Computed values

formula; case; method; Bader charge of Ge (ground state) [e]; Bader charge of Ge (with the core hole, counting its charge) [e]
bare Ge(100), with buckled dimers (p(2×2)); "surface Ge atom (bonded to 3 Ge, and to Ti of the adsorbate; 0.4 Å below the adsorbate-free surface's top heavy atom) beside intact adsorbed TiCl4, coverage 0.78 per nm²"; r2SCAN on r2SCAN+rVV10 geometries; -0.08; -0.39